compound, method, remark, log10 k_fwd (s⁻¹) at 200 °C, log10 k_fwd (s⁻¹) at 300 °C, log10 k_fwd (s⁻¹) at 400 °C, "log10 of the reverse rate coefficient in s⁻¹ per surface site at 300 °C, for unit coverages of the reacting species"
dissociation of adsorbed HCOO into adsorbed HCO and O on Co(0001), harmonic transition-state theory on optB88-vdW//rev-vdW-DF2, the same calculation in rev-vdW-DF2 missed its lab check on barriers, 3.4, 4.9, 6.0, 6.8